Compound  System  Functional  V-Cl distance (breaking bond) [Å]  V-Cl Mayer bond order (breaking bond)  H-O distance (breaking bond) [Å]  H-O Mayer bond order (breaking bond)  V-O distance (forming bond) [Å]  V-O Mayer bond order (forming bond)
transition state for conversion of VCl4 and CH3OH into V(CH3O)Cl3 and HCl by homogeneous vapor-phase protonolysis  via the spin-doublet route  ωB97X-D3(BJ)  2.62  0.52  1.26  0.34  1.84  0.78